Calculated properties

crystal & space group & system & theory & remark & result \\
\hline
β-Ga$_{2}$O$_{3}$ & - & Si$_{Ga}$-V$_{Ga}$ associate, charge -1, spin 1/2, on the Ga site with 4 O at a mean 1.84 Å and the Ga site with 4 O at a mean 1.84 Å, about Cs symmetry, nucleus: O with 3 Ga at 2.01 to 2.07 Å, with the most spin & DD-PBE0 on HSE06 geometries & this charge is never the stable one & isotropic ¹⁷O hyperfine coupling a -52.2 MHz; axial ¹⁷O hyperfine coupling b (A∥ = a + 2b) -129 MHz; quadrupole coupling eQVzz/h of ¹⁷O -14.2 MHz; net spin on the atom (in its Voronoi cell) 0.866 electrons \\
m-ZrO$_{2}$ & - & Cu$_{Zr}$, charge -2, spin 1/2, about C1 symmetry, nucleus: O with 1 Cu at 1.96 Å and 3 Zr at 2.13 to 2.25 Å, 1.96 Å from the atom with the most spin & r²SCAN on HSE06 geometries & in a test radical the isotropic part was over 25% off the all-electron value & isotropic ¹⁷O hyperfine coupling a -36.5 MHz; axial ¹⁷O hyperfine coupling b (A∥ = a + 2b) -10.5 MHz \\
alpha-quartz SiO$_{2}$ & P3$_{2}$21 & Ga$_{Si}$-N$_{O}$ associate, charge -1, spin 1/2, about C1 symmetry, nucleus: O with 2 Si at 1.61 to 1.63 Å, 2.68 Å from the atom with the most spin & PBEsol on HSE06 geometries & - & isotropic ¹⁷O hyperfine coupling a -2.41 MHz; axial ¹⁷O hyperfine coupling b (A∥ = a + 2b) -7.96 MHz; quadrupole coupling eQVzz/h of ¹⁷O -4.80 MHz; net spin on the atom (in its Voronoi cell) 0.045 electrons \\
HfZrO4 & Pc & interstitial H next to interstitial H, polar orthorhombic phase, Hf and Zr in alternate (001) planes, charge -1, spin 1/2, about C1 symmetry, nucleus: O with 2 Zr at 2.05 to 2.18 Å, 1 Hf at 2.10 Å and 1 H at 2.25 Å, 2.18 Å from the atom with the most spin & PBEsol on HSE06 geometries & this charge is never the stable one & isotropic ¹⁷O hyperfine coupling a -4.15 MHz; axial ¹⁷O hyperfine coupling b (A∥ = a + 2b) -4.85 MHz; quadrupole coupling eQVzz/h of ¹⁷O 1.38 MHz; net spin on the atom (in its Voronoi cell) 0.035 electrons \\
hexagonal GeO$_{2}$ & - & N$_{O}$, charge 0, spin 1/2, about C1 symmetry, nucleus: O with 2 Ge at 1.74 Å, 2.85 Å from the atom with the most spin & DFT-HSE06 & - & isotropic ¹⁷O hyperfine coupling a -3.10 MHz; axial ¹⁷O hyperfine coupling b (A∥ = a + 2b) -0.99 MHz; quadrupole coupling eQVzz/h of ¹⁷O -7.58 MHz; field-gradient asymmetry η 0.58; net spin on the atom (in its Voronoi cell) 0.003 electrons; net p spin on the atom (in its PAW sphere) 0.002 electrons \\
monoclinic HfO2 & P21/c & interstitial Au, charge +2, spin 1/2, about Ci symmetry, nucleus: O with 1 Au at 2.10 Å and 3 Hf at 2.18 to 2.21 Å, 2.1 Å from the atom with the most spin, mean of 2 alike & r²SCAN on HSE06 geometries & this charge is never the stable one; in a test radical the isotropic part was over 25% off the all-electron value & isotropic ¹⁷O hyperfine coupling a -57.4 MHz; axial ¹⁷O hyperfine coupling b (A∥ = a + 2b) -23.9 MHz \\
indium gallium zinc oxide InGaZnO$_{4}$ & P2/m & Cr$_{Ga}$, Ga and Zn ordered in rows, charge +2, spin 1/2, about Cs symmetry, nucleus: O with 1 Cr at 1.80 Å and 3 In at 2.26 to 2.40 Å, 1.8 Å from the atom with the most spin & DFT-HSE06 & - & isotropic ¹⁷O hyperfine coupling a 0.12 MHz; axial ¹⁷O hyperfine coupling b (A∥ = a + 2b) -8.45 MHz; quadrupole coupling eQVzz/h of ¹⁷O -3.18 MHz; field-gradient asymmetry η 0.50; net spin on the atom (in its Voronoi cell) 0.019 electrons; net p spin on the atom (in its PAW sphere) 0.008 electrons \\
ZrSiO4 & I41/amd & vacancy of Si, charge -1, spin 1/2, about C1 symmetry, nucleus: O with 2 Zr at 1.95 to 1.96 Å, 2.52 Å from the atom with the most spin & PBEsol on HSE06 geometries & the state is in doubt & isotropic ¹⁷O hyperfine coupling a -16.6 MHz; axial ¹⁷O hyperfine coupling b (A∥ = a + 2b) -6.57 MHz; quadrupole coupling eQVzz/h of ¹⁷O 0.35 MHz; net spin on the atom (in its Voronoi cell) 0.041 electrons \\
rocksalt MgO & - & C$_{O}$, charge 0, spin 1, about D3d symmetry, nucleus: O with 6 Mg at 2.08 to 2.11 Å, 3.03 Å from the atom with the most spin, mean of 6 alike & r²SCAN on HSE06 geometries & in a test radical the isotropic part was over 25% off the all-electron value & isotropic ¹⁷O hyperfine coupling a -0.65 MHz; axial ¹⁷O hyperfine coupling b (A∥ = a + 2b) -1.10 MHz \\
α-Al$_{2}$O$_{3}$ & - & O$_{i}$-O$_{i}$ associate, charge -1, spin 1/2, about C1 symmetry, nucleus: O with 4 Al at 1.81 to 2.03 Å, 4.05 Å from the atom with the most spin & DFT-HSE06 & this charge is never the stable one & isotropic ¹⁷O hyperfine coupling a -24.6 MHz; axial ¹⁷O hyperfine coupling b (A∥ = a + 2b) -6.61 MHz; quadrupole coupling eQVzz/h of ¹⁷O 1.93 MHz; field-gradient asymmetry η 0.72; net spin on the atom (in its Voronoi cell) 0.036 electrons; net s spin on the atom (in its PAW sphere) 0.003 electrons \\
bixbyite In$_{2}$O$_{3}$ & - & N$_{O}$-N$_{O}$ associate, charge +3, spin 1/2, about C1 symmetry, nucleus: O with 4 In at 2.12 to 2.23 Å, 2.82 Å from the atom with the most spin & DFT-HSE06 & - & isotropic ¹⁷O hyperfine coupling a -0.43 MHz; axial ¹⁷O hyperfine coupling b (A∥ = a + 2b) -4.02 MHz; quadrupole coupling eQVzz/h of ¹⁷O -1.76 MHz; field-gradient asymmetry η 0.76; net spin on the atom (in its Voronoi cell) 0.022 electrons; net p spin on the atom (in its PAW sphere) 0.018 electrons \\
HfSiO$_{4}$ & I4$_{1}$/amd & V$_{O}$-V$_{O}$ associate, charge +1, spin 1/2, about C2v symmetry, nucleus: O with 1 Si at 1.63 Å and 2 Hf at 2.03 to 2.28 Å, 5.48 Å from the atom with the most spin, mean of 2 alike & DD-PBE0 on HSE06 geometries & - & isotropic ¹⁷O hyperfine coupling a -6.26 MHz; axial ¹⁷O hyperfine coupling b (A∥ = a + 2b) -0.49 MHz; quadrupole coupling eQVzz/h of ¹⁷O -3.11 MHz; net spin on the atom (in its Voronoi cell) 0.003 electrons \\
rutile TiO$_{2}$ & P4$_{2}$/mnm & V$_{O}$, charge 0, spin 1, about C1 symmetry, nucleus: O with 3 Ti at 1.87 to 2.00 Å, 4.04 Å from the atom with the most spin & r²SCAN on HSE06 geometries & in a test radical the isotropic part was over 25% off the all-electron value & isotropic ¹⁷O hyperfine coupling a 2.44 MHz; axial ¹⁷O hyperfine coupling b (A∥ = a + 2b) -1.27 MHz \\
wurtzite ZnO & P63mc & In on Zn's site next to a vacancy of Zn, charge 0, spin 1/2, about C1 symmetry, nucleus: O with 4 Zn at 1.96 to 1.98 Å, 3.0 Å from the atom with the most spin & r²SCAN on HSE06 geometries & in a test radical the isotropic part was over 25% off the all-electron value & isotropic ¹⁷O hyperfine coupling a -4.93 MHz; axial ¹⁷O hyperfine coupling b (A∥ = a + 2b) -7.56 MHz \\